Simulation summary

| Formula | Space group | Case | Method | Remark | Result | experiment |
|---|---|---|---|---|---|---|
| In2AsSb | Pmc21 | (110) surface, 15.4 Å film | r2SCAN+SOC | doubtful: it includes the strain energy of another functional's geometry | surface energy γ 0.45 J/m^2 | - |
| C14 Laves phase ScTc2 | - | Sc-site Mg, 1 in every 12 substituted | r2SCAN meta-GGA | - | length of lattice vector a 5.216 Å; lattice parameter c 8.528 Å; ⟨dNN⟩ (dopant site, 16-fold coordination) 3.090 Å; ΔV/V (per-atom volumes) -0.219 % | - |
| CaAu2AgZn2 intermetallic | #164 | (11-20) face, 8.9 Å thick layer | HSE12s | - | workfunction 3.87 eV | - |
| MgTe2 (magnesium telluride) | #58 | - | HSE12 | - | theoretical max. energy gap near EF 1.738 eV; theoretical energy of the lowest unoccupied state relative to the highest occupied state 1.738 eV | - |
| Ag2Zn5Al intermetallic | #139 | neutral vacant Ag site, supercell of 32 atoms | r2SCAN+SOC | - | DOS within ~0.4 eV of EF 0.279 states/eV per atom | - |
| Ca2SnO4 (calcium tin oxide) | #55 | Ca-site Sr, 1 in every 8 substituted | PET-OMat-S (machine-learned potential) | - | energy of substitution 0.55 eV | - |
| ordered SnMoS3.5Te0.5 | #8 | Mo-site W, 1 in every 6 substituted | HSE06 hybrid DFT | - | DOS within ~0.4 eV of EF 0.205 states/eV per atom | - |
| ordered Hf2.5Ti2.5Ge3 | #38 | - | r2SCAN meta-GGA | - | length of lattice vector a 5.313 Å; unit-cell edge length b 13.36 Å; lattice parameter c 7.817 Å | - |
| Y2S3 (yttrium sulfide) | #62 | (010) face, 3.8 Å thick layer | HSE06 hybrid DFT | - | theoretical minimum direct band gap 3.871 eV | bulk Y2S3 (monoclinic, P21/m): band gap = 2.58 eV |
| ordered SnS0.5Se0.5 | #160 | neutral vacant S site, supercell of 28 atoms | r2SCAN+rVV10 | - | mean outward displacement of first-shell atoms from the defect site -0.176 Å; largest displacement magnitude among host-lattice atoms 0.177 Å | - |
| Au2Al intermetallic | #36 | (010) face, 8.9 Å thick layer | DFT (PBEsol) | - | workfunction 4.73 eV | - |
| V2PdAgS4 (vanadium palladium silver sulfide) | #164 | (11-20) face, 6.2 Å thick layer | DFT (PBEsol) | - | DOS within ~0.2 eV of EF 0.439 states/eV per atom | - |
| HfCrS2Te2 | #10 | two-dimensional structure, 2L | DFT-LDA | - | workfunction 5.45 eV | - |
| ordered Hf0.5Zr0.5Se1.5Te0.5 | #164 | neutral vacant Hf site, 36-atom supercell, elemental reference states | rev-vdW-DF2 | doubtful: it includes the strain energy of another functional's geometry | energy of formation 6.98 eV | - |
| Mg3Ga2SnO8 | Cm | - | DD-r2SCANH | - | theoretical max. energy gap near EF 5.644 eV; theoretical energy of the lowest unoccupied state relative to the highest occupied state 5.644 eV | - |
| ordered Hf0.5Ti0.5GeO4 | #44 | neutral H interstitial, 24-atom supercell, elemental reference states | r2SCAN+D3(BJ)-ATM | doubtful: it includes the strain energy of another functional's geometry | energy of formation 0.47 eV | - |
| LuSbI6 | C2 | sheet, 2 layers | HSE06+D3 | - | theoretical VBM–CBM gap 3.31 eV | - |
| Ba2SbSnP(010) surface | #11 | 4.6 Å thick layer | HSE06 hybrid DFT | - | theoretical VBM–CBM gap 0.86 eV | - |
| Ag2F5 (silver fluoride) | #15 | - | DFT (PBEsol) | - | DOS within ~0.4 eV of EF 0.420 states/eV per atom | - |
| FeIr3Zn2 intermetallic | #65 | (010) face, 19.0 Å thick layer | DFT (PBEsol) | - | total magnetic moment per atom 0.63 μ_B/atom | - |
| MnCdAl4O8 (manganese cadmium aluminum oxide) | #216 | - | HSE06+BSE | - | refractive index at 589 nm including excitonic effects 1.809 | - |
| TaW2Mo | P4mm | (110) surface, 6.7 Å film | r2SCAN meta-GGA | - | DOS within ~0.2 eV of EF 0.933 states/eV per atom | - |
| Ba2IrO6 | Fm-3m | (111) surface, 14.0 Å film | DFT (PBEsol) | - | DOS within ~0.2 eV of EF 0.630 states/eV per atom | - |
| TiPdZn2 intermetallic | #216 | (110) face, 6.5 Å thick layer | r2SCAN meta-GGA | - | workfunction 4.31 eV | - |